DFT results

1. gas-phase EI fragmentation pathway BCl2I + e⁻ → BCl2 + I⁺ + 2e⁻: PBE0-D3(BJ)//ωB97X-D3(BJ) (remark: not checked against measurements) thermochemical reaction threshold ΔE(0 K) 13.77 eV
2. gas-phase dissociative ionization e⁻ + HfEtCl3 → HfCl3 + C2H5⁺ + 2 e⁻: PBE0-D3(BJ)//ωB97X-D3(BJ) (remark: not checked against measurements) thermochemical reaction threshold ΔE(0 K) 11.26 eV
3. the gas-phase dissociative electron attachment e⁻ + TiOBr → TiO + Br⁻: ωB97M-V//ωB97X-D3(BJ) (remark: not checked against measurements) thermochemical reaction threshold ΔE(0 K) 0.78 eV
4. gas-phase dissociative electron attachment e⁻ + PhCN → Ph⁻ + CN, parent molecule: benzonitrile: CCSD(T)//ωB97X-D3(BJ) (remark: not checked against measurements) thermochemical reaction threshold ΔE(0 K) 4.62 eV
5. the gas-phase dissociative electron attachment e⁻ + Ni(N2) → Ni⁻ + N2: B2GP-PLYP-D3(BJ)//ωB97X-D3(BJ) (remark: not checked against measurements) thermochemical reaction threshold ΔE(0 K) 0.48 eV
6. gas-phase dissociative electron attachment e⁻ + Ru(acac)2(CO) → Ru(acac)(CO) + acac⁻, acac: acetylacetonato: ωB97M-V//ωB97X-D3(BJ) (remark: not checked against measurements) thermochemical reaction threshold ΔE(0 K) 1.00 eV
7. electron-impact ion-pair formation from gas-phase Ti(SH)2 yielding Ti(SH)⁺ and SH⁻: ωB97M-V//ωB97X-D3(BJ) (remark: not checked against measurements) thermochemical reaction threshold ΔE(0 K) 8.08 eV
8. electron ionization of gaseous GeBr with loss of a neutral bromine atom to leave Ge⁺ + 2e⁻: B2GP-PLYP-D3(BJ)//ωB97X-D3(BJ) (remark: not checked against measurements) thermochemical reaction threshold ΔE(0 K) 11.23 eV
9. the gas-phase dissociative electron attachment e⁻ + SeMe(iPr) → Se(iPr)⁻ + CH3: PBE0-D3(BJ)//ωB97X-D3(BJ) (remark: not checked against measurements) thermochemical reaction threshold ΔE(0 K) 0.84 eV
10. gas-phase DEA channel SiF3(OSiH3) + e⁻ → SiF3 + SiH3O⁻: ωB97M-V//ωB97X-D3(BJ) (remark: not checked against measurements) thermochemical reaction threshold ΔE(0 K) 3.02 eV
11. gas-phase dissociative ionization e⁻ + Ru(EtCp)Et(CO)2 → Ru(EtCp)(CO)2 + C2H5⁺ + 2 e⁻: B2GP-PLYP-D3(BJ)//ωB97X-D3(BJ) (remark: not checked against measurements) thermochemical reaction threshold ΔE(0 K) 10.43 eV
12. gas-phase dissociative ionization e⁻ + SnMe(CF3) → Sn(CF3) + CH3⁺ + 2 e⁻: r2SCAN-D4//ωB97X-D3(BJ) (remark: not checked against measurements) thermochemical reaction threshold ΔE(0 K) 12.38 eV
13. fragmentation of an isolated SiF2(SH) molecule into SiF2⁻ and SH upon electron attachment: PBE0-D3(BJ)//ωB97X-D3(BJ) (remark: not checked against measurements) thermochemical reaction threshold ΔE(0 K) 1.50 eV
14. gas-phase electron-impact dissociative ionization e + GeOF2 → GeF2⁺ + O + 2e: CCSD(T)//ωB97X-D3(BJ) (remark: not checked against measurements) thermochemical reaction threshold ΔE(0 K) 14.62 eV
15. EI fragmentation IrCl2(NH2) + e⁻ → [NH2]⁺ + IrCl2 + 2e⁻ (gas phase): r2SCAN-D4//ωB97X-D3(BJ) (remark: not checked against measurements) thermochemical reaction threshold ΔE(0 K) 13.76 eV
16. gas-phase ion-pair formation e⁻ + InCl2(OMe) → InCl(OMe)⁺ + Cl⁻ + e⁻: r2SCAN-D4//ωB97X-D3(BJ) (remark: not checked against measurements) thermochemical reaction threshold ΔE(0 K) 7.92 eV